First-principles data

crystal & space group & method & remark & ΔE$_f$ [eV/atom] \\
\hline
CoLa$_2$NiS$_6$ & R$\bar{3}$ & r2SCAN meta-GGA & - & -1.35 \\
Al$_5$AsP$_2$Sb$_2$ & R3m & r2SCAN meta-GGA & - & -0.46 \\
GaLi$_3$O$_8$P$_2$ & C2/m & r2SCAN meta-GGA & - & -2.45 \\
Ag$_3$Cu$_2$Sr & R3m & HSE06 hybrid DFT & - & 0.00 \\
C$_3$V$_4$ & Cmmm & DFT-LDA & doubtful: it includes the strain energy of another functional's geometry & -0.55 \\
PdSi$_2$Ti$_2$ & Immm & r2SCAN meta-GGA & - & -0.77 \\
Hf$_2$N$_2$TiZr & Amm2 & r2SCAN meta-GGA & - & -1.36 \\
tetragonal MgAg$_{2}$SiTe$_{4}$ & I-42m, #121 & WC & doubtful: it includes the strain energy of another functional's geometry & -0.19 \\